First-principles data

PET-MAD, by classical dynamics gives Bi2GaAlO6 in Cm (element: O, temperature: 1200, vacancies: 2) a log₁₀ Dtr of O (or upper bound) at 1200 K for a vacancy fraction of 2% on its sublattice (universal-potential MD) of -6.65 cm²/s, a log σ_ion (or upper bound) for O from uMLIP MD at T = 1200 K and 2% O-site vacancy concentration of -0.95 S/cm and an Arrhenius barrier E_act for O diffusion at a vacancy fraction of 2% on O sites, by MD with a universal ML force field of 0.50 eV.
r2SCAN predicts that YBe2C2 in P-3m1 has a ρ_calc of 4.12 g/cc, a formation energy with respect to competing phases of 200 meV atom⁻¹, a crystal binding energy relative to isolated atoms of 5.55 eV atom⁻¹ and a total DOS at the Fermi energy of 0.37 per eV per atom.
r2SCAN predicts that orthorhombic NiGdC2 in Amm2 has a maximum magnetic moment on an individual atom of 6.98 μB, a μ0M of 0.00 T, a Fermi-level spin polarization magnitude of 0.0 % and an energetic preference for ferromagnetism over the lowest-lying alternative ordering of -4 meV per magnetic atom.
r2SCAN+rVV10 gives hexagonal TaSeS in P63mc a ρ_calc of 7.75 g/cc.
HSE06 predicts that monoclinic LuAsO4 in P2/c has a formation energy of -2.26 eV atom⁻¹.
r2SCAN gives cubic IrGd in Pm-3m a volume of 20.6 Å³ per atom.
r2SCAN predicts that orthorhombic VCoCs2Cl6 in Pmma has a ρ_calc of 3.55 g/cc, a formation energy with respect to competing phases of -7 meV atom⁻¹ and a crystal binding energy relative to isolated atoms of 3.67 eV atom⁻¹.
r2SCAN predicts that Mn2Ni6H in Fm-3m has a ρ_calc of 8.41 g/cc, a formation energy with respect to competing phases of -2 meV atom⁻¹, a crystal binding energy relative to isolated atoms of 4.26 eV atom⁻¹ and a total DOS at the Fermi energy of 0.46 per eV per atom.
r2SCAN+rVV10 gives orthorhombic HgAuAgP2 in Cmcm a ρ_calc of 8.98 g/cc, a crystal binding energy relative to isolated atoms of 3.06 eV atom⁻¹ and a total DOS at the Fermi energy of 0.004 per eV per atom.
HSE06 gives tetragonal Mn4Li3NaF20 in I41/a a calculated band gap of 4.07 eV.
r2SCAN predicts that orthorhombic CoThSi2 in Cmcm has a volume of 17.2 Å³ per atom.
r2SCAN gives Nb5O11 in P-4m2 a formation energy of -2.75 eV atom⁻¹.